First-principles data

We ran rev-vdW-DF2//r2SCAN+rVV10 on the reaction C8H18O3P* + H2 → OctPO3H2 + H* at a full inhibitor layer of octylphosphonic acid (bound by OctPO3H2 → PC8H18O3* + ½ H2; 5.4 per nm²) on clean Cu(111) surface (supercell area of 1.48 nm²) (remark: r2SCAN+rVV10 missed its lab check on layers' densities and losses; a higher saddle may lie on the way) and found that its transition-state energy relative to the separated reactants is 0.96 eV and its highest barrier measured from an on-path minimum is 0.57 eV.
When the reaction Hf(OiPr)4 → Hf(OiPr)3* + OiPr* (Hf(OiPr)4 = tetraisopropoxohafnium) at a full inhibitor layer of aniline (bound by aniline → C6H6N* + ½ H2; 2.7 per nm²), less one molecule per cell, on clean W(110) surface (supercell area of 1.48 nm²) is calculated with rev-vdW-DF2//r2SCAN+rVV10 (remark: not checked against measurements; a lower path may exist; an unconfirmed saddle), the transition-state energy relative to the separated reactants is -0.88 eV, the barrier height measured from the adsorbed state is 0.10 eV and the ΔE‡ shift of the TS level by the inhibitor (inhibited − uninhibited, best site on each) is 2.02 eV.
When the reaction [C5H7O2]* + Ru(tmm)(CO)3 → [C5H7O2]Ru(tmm)(CO)2* + CO (Ru(tmm)(CO)3 = tricarbonyl(trimethylenemethane)ruthenium) at a full inhibitor layer of acetylacetone (enol) (bound by Hacac → C5H7O2* + ½ H2; 2.5 per nm²), less one molecule per cell, on clean Ru(0001) surface (supercell area of 1.57 nm²) is calculated with optB88-vdW//r2SCAN+rVV10 (remark: not checked against measurements; a higher saddle may lie on the way; the top may be a constrained point on the way into the layer), the transition-state energy relative to the separated reactants is -0.04 eV.
We ran r2SCAN+rVV10 on the reaction Mo(CO)6 → Mo(CO)5* + CO* at a full inhibitor layer of pivalic acid (bound by tBuCOOH → C5H9O2* + ½ H2; 3.9 per nm²) on bare (100) face of TiN (supercell area of 1.78 nm²) (remark: not checked against measurements; from a constrained structure, not a true saddle; the reference layer relaxed to a lower form) and found that its transition-state energy relative to the separated reactants is 5.41 eV and its ΔE‡ shift of the TS level by the inhibitor (inhibited − uninhibited, best site on each) is 6.49 eV.
We ran optB88-vdW//r2SCAN+rVV10 on the reaction [C6H6N]* + HfCl4 → Cl* + [C6H6N]HfCl3 at a full inhibitor layer of aniline (bound by aniline + OH* → C6H6N* + H2O; 4.9 per nm²), less one molecule per cell, on hydroxylated wurtzite ZnO(0001), with 5.6 bridging OH per nm² (1.44 nm² cell) (remark: not checked against measurements; from a constrained structure, not a true saddle; the constraint may raise the top; the polar slab has an unscreened field) and found that its transition-state energy relative to the separated reactants is 0.61 eV and its barrier height measured from the adsorbed state is 1.33 eV.
When the reaction Si-H* + MoCl5 → Si-Cl* + MoHCl4 at a full inhibitor layer of butanethiol (bound by BuSH + NH2* → C4H9S* + NH3; 3.4 per nm²), less one molecule per cell, on NH2- and H-passivated Si(100)-(2×1) with one of each on every dimer and the NH2 groups lined up on a single side of the row (supercell area of 1.18 nm²) is calculated with r2SCAN+rVV10 (remark: not checked against measurements; an electron may have moved between the precursor and the surface), the transition-state energy relative to the separated reactants is -0.23 eV, the barrier height measured from the adsorbed state is 0.93 eV and the ΔE‡ shift of the TS level by the inhibitor (inhibited − uninhibited, best site on each) is 0.38 eV.
When the reaction [C7H5O2]* + MoCl5 → Cl* + [C7H5O2]MoCl4* at a full inhibitor layer of benzoic acid (bound by PhCOOH + OH* → C7H5O2* + H2O; 4.5 per nm²) on non-crystalline Al2O3 with 7.2 surface OH groups per square nanometer (supercell area of 1.11 nm²) is calculated with r2SCAN+rVV10 (remark: not checked against measurements; from a constrained structure, not a true saddle; one patch of a glass that a learned potential made; the slab has a lower form), the transition-state energy relative to the separated reactants is 3.35 eV and the barrier height measured from the adsorbed state is 3.89 eV.
We ran rev-vdW-DF2//r2SCAN+rVV10 on the reaction O-H* + HfCl4 → O-HfCl3* + HCl at a full inhibitor layer of butylphosphonic acid (bound by BuPO3H2 + OH* → PC4H10O3* + H2O; 1.4 per nm²) on W native oxide, modeled as a-WO3 with 4.1 OH/nm² (supercell area of 1.46 nm²) (remark: not checked against measurements; one patch of a glass that a learned potential made) and found that its transition-state energy relative to the separated reactants is -0.20 eV, its barrier height measured from the adsorbed state is 0.76 eV, its ΔE‡ shift of the TS level by the inhibitor (inhibited − uninhibited, best site on each) is 0.41 eV, its E(adsorbed products) − E(separated reactants) is -0.87 eV and its overall reaction energy, separated reactants to separated products is -0.54 eV.
When the reaction O-H* + ZrCp(NMe2)3 → O-Zr(C5H5)(NMe2)2* + HNMe2 (ZrCp(NMe2)3 = (cyclopentadienyl)tris(dimethylamido)zirconium) at a full inhibitor layer of butanethiol (bound by BuSH + OH* → C4H9S* + H2O; 3.3 per nm²), less one molecule per cell, on non-crystalline HfO2 with 6.7 surface OH groups per square nanometer (supercell area of 1.19 nm²) is calculated with r2SCAN+rVV10 (remark: not checked against measurements; an unconfirmed saddle; one patch of a glass that a learned potential made), the transition-state energy relative to the separated reactants is -0.61 eV and the barrier height measured from the adsorbed state is 0.40 eV.
We ran r2SCAN+rVV10 on the reaction MoCl5 → MoCl4* + Cl* at a full inhibitor layer of octylphosphonic acid (bound by OctPO3H2 → PC8H18O3* + ½ H2; 5.9 per nm²) on clean Mo(110) surface (supercell area of 1.54 nm²) (remark: not checked against measurements; from a constrained structure, not a true saddle) and found that its transition-state energy relative to the separated reactants is 6.78 eV.
We ran ωB97M-V//r2SCAN+rVV10 on the reaction O-H* + Ru(EtCp)(NC4H4) → O-Ru(EtCp)* + pyrrole (Ru(EtCp)(NC4H4) = (ethylcyclopentadienyl)(pyrrolyl)ruthenium) at a full inhibitor layer of (dimethylamino)trimethylsilane (bound by SiMe3(NMe2) + H* → SiC3H9* + C2H7N; 2.8 per nm²) on non-crystalline SiO2 with 4.1 surface OH groups per square nanometer (supercell area of 1.45 nm²) (remark: not checked against measurements; one patch of a glass that a learned potential made; the slab has a lower form) and found that its transition-state energy relative to the separated reactants is -0.01 eV, its barrier height measured from the adsorbed state is 0.74 eV, its ΔE‡ shift of the TS level by the inhibitor (inhibited − uninhibited, best site on each) is 0.32 eV and its overall reaction energy, separated reactants to separated products is 0.94 eV.
We ran rev-vdW-DF2//r2SCAN+rVV10 on the reaction HfCl4 → HfCl3* + Cl* at a full inhibitor layer of aniline (bound by aniline → C6H6N* + ½ H2; 3.4 per nm²), less one molecule per cell, on bare WC(0001), ending in W (0.88 nm² cell) (remark: not checked against measurements; from a constrained structure, not a true saddle; the layer has a lower form) and found that its transition-state energy relative to the separated reactants is -2.17 eV.